Within a collision-limit estimate on CCSD(T)//PBE0-D3(BJ), the gas-phase reaction MoCl4(OiPr) → MoCl4 + OiPr (remark: not checked against measurements) is found to have an upper bound on log10(k∞/s⁻¹) at 200 °C of -8.8, an upper bound on log10(k∞/s⁻¹) at 300 °C of -4.0 and an upper bound on log10(k∞/s⁻¹) at 400 °C of -0.6.